First-principles data

zinc oxide (ZnO) in P63mc, hexagonal (wurtzite, under hydrostatic tensile stress) was studied in HSE06 on r2SCAN geometries (remark: not checked against measurements), where its ideal hydrostatic tensile strength (estimated at r2SCAN's peak strain) equals 21.7 GPa. Within r2SCAN, NbN in Fm-3m (in hydrostatic tension) (remark: not checked against measurements; in r2SCAN the structure is unstable, or nearly so, even before it's strained; earlier instabilities weren't tested) is found to have an ideal hydrostatic tensile strength (first peak of the true stress) of 53.0 GPa, an engineering mean linear strain at the peak stress of 16 % and a ratio of the ideal strength to the triaxial modulus 3B of 0.055.